DFT results

the reaction HCHO* → CH2* + O* on Mo(110) precovered with 1.7 C6H6 per nm², 1.75 nm² cell; rev-vdW-DF2; stretched C-O bond length in the TS geometry (bond breaking) 1.89 Å; absolute value of the transition-state imaginary frequency, frozen slab 494 cm⁻¹; net Bader charge of the adsorbate at the transition state -1.30 e; ZPE(TS) − ZPE(reactant state) -0.06 eV